crystal & space group & case & functional & result & expt. \\
\hline
NaCl-type yttrium monosulfide & - & external pressure of 1 GPa & PET-OMAD-S (machine-learned potential) & bulk modulus K 101 GPa & YS (Fm-3m) at ambient pressure: bulk modulus 96.95 GPa \\
Ga2 Ti1 & P6/mmm & - & MACE-MPA-0 (machine-learned potential) & average volume per atom 15.3 A^3/atom & - \\